crystal & system & theory & remark & Ir 4f7/2 binding energy (referenced to the Fermi level, calibrated to one measured line) [eV] & iridium 4f7/2 core-electron binding energy shift (ΔCEBE) from the same level in the substrate [eV] \\
\hline
pristine Ir(111) & surface Ir atom (bonded to 9 Ir, and to Cl of the adsorbate; level with the adsorbate-free surface's top heavy atom; one of 4 alike) beside reacted WOCl4 (split into Cl3OW (on Ir) and Cl (on Ir)), coverage 0.98 × 10¹⁴ cm⁻² & PBEsol ΔSCF on r²SCAN+rVV10 geometries & its lab check passed, but had no case like this; other products may be lower & 60.50 & -0.31 \\